| crystal | symmetry | case | functional | remark | result |
|---|---|---|---|---|---|
| RuAl | Pm-3m, #221 | Cr_Al at the (110) APB, fault vector 1/2[1-11], slid laterally off the ideal configuration | r²SCAN | - | magnetic moment of the chromium atom on the lattice site closest to the fault 2.09 μ_B |
| β-Ga2O3 | C2/m, #12 | Pt_{Ga} defect, 1×10²⁰ defects per cm³ on octahedral gallium sites, each of charge +1, ignoring scattering by free electrons and holes | PBEsol (partly with r2SCAN force constants) + T-matrix and Boltzmann transport | the same calculation in r2SCAN missed its lab check on dopants that give free carriers; the defect's scattering is probably a little low | average phonon-defect scattering rate at 1.5 THz 2.5 ns⁻¹; average phonon-defect scattering rate at 2 THz 9.1 ns⁻¹; average phonon-defect scattering rate at 3 THz 26 ns⁻¹; average phonon-defect scattering rate at 4 THz 36 ns⁻¹; average phonon-defect scattering rate at 6 THz 44 ns⁻¹ |